DFT results

- CuMg2InS4 in I-42m, neutral In vacancy, In-rich: r2SCAN (remark: ends as Cu on In's site beside a vacancy of Cu) ΔEf 3.41 eV
- Sc4Co2RuGa in R-3m, #166: r2SCAN + SOC mL(Ru) with the spin axis along [0.50 1 0.20] 0.004 μB
- hexagonal germanium(IV) oxide, Y dopant on a Ge site paired with an Y dopant on a Ge site (Y_Ge–Y_Ge): r2SCAN (remark: Y_Ge can rearrange into a lower defect) Eb (positive = bound) for Y_Ge^{0} + Y_Ge^{0} -> (Y_Ge–Y_Ge)^{0} 2.43 eV
- La3AgO6 in P2/m, #10, p-type carriers: HSE06 + SOC maximum S²σ/τ at 300 K 8.8 ×10¹⁰ W/(m K² s), maximum S²σ/τ at 600 K 17 ×10¹⁰ W/(m K² s), maximum S²σ/τ at 900 K 20 ×10¹⁰ W/(m K² s)
- La4AuC in C2/c: r2SCAN EFG Vzz (Au) -11.3 ×10²¹ V/m², asymmetry parameter of the electric field gradient at Au 0.90, modulus of the gold nuclear quadrupole coupling e²Qq/h 150 MHz, Au NQR frequency ν_NQR (highest line) 84.6 MHz
- ZnS in P3m1, electrons: HSE06 + SOC Seebeck coefficient (1e+18 cm⁻³ doping, 900 K) -432 μV K⁻¹, Seebeck coefficient (1e+19 cm⁻³ doping, 900 K) -241 μV K⁻¹, Seebeck coefficient (1e+20 cm⁻³ doping, 900 K) -87 μV K⁻¹
- silver(I) dicyanamide in P3_121, #152, p-type carriers: r2SCAN + SOC maximum S²σ/τ at 300 K 11 ×10¹⁰ W/(m K² s), maximum S²σ/τ at 600 K 18 ×10¹⁰ W/(m K² s), maximum S²σ/τ at 900 K 19 ×10¹⁰ W/(m K² s)
- Cu2O(110) with a PbS(110) overlayer: r2SCAN+rVV10 with HSE06 band edges (remark: this method missed its lab check) valence-band offset (film minus the substrate) 0.20 eV, conduction-band offset (film minus the substrate) -1.45 eV